First-principles data

Task: estimate the LAK on r2SCAN geometries result for an O atom (neighbours Zn at 1.96 Å (which has 4 O), Zn at 1.97 Å (3 O), Ga at 2.11 Å (5 O), In at 2.19 Å (6 O); 3.38 Å from the defect) at an O vacancy holding one H (charge -1; as H on metal; the missing O was bonded to 1 In, 1 Ga and 2 Zn; nearest metals Ga at 1.9 Å, Zn at 2.1 Å, In at 2.3 Å, Ga at 2.4 Å and Zn at 2.5 Å) in InGaZnO$_4$ quenched into the amorphous state at 270 K ps⁻¹ (remark: such values missed their lab check; a learned potential made the glass; metals trap two of the electrons, and in HSE06 such forms are almost never as stable as charge +1).
Answer: ¹⁷O quadrupolar coupling constant C_Q 2.09 MHz and η$_Q$ 0.46

Q: What does HSE06-D3(BJ)//r2SCAN+rVV10 give for the reaction [C7H17NO2Si]H* + MoCl5 → [C7H17NO2Si]MoCl4* + HCl at a full inhibitor layer of (3-aminopropyl)triethoxysilane (bound by APTES + H* → SiC7H18NO2* + C2H6O; 1.4 per nm²), less one molecule per cell, on amorphous SiO2 with 4.1 OH per nm² (1.45 nm² cell) (remark: not checked against measurements; an unconfirmed saddle; one patch of a glass that a learned potential made; the slab has a lower form)?
A: The energy of the transition state with respect to the separated reactants is 0.05 eV and the activation barrier from the adsorbed state is 1.56 eV.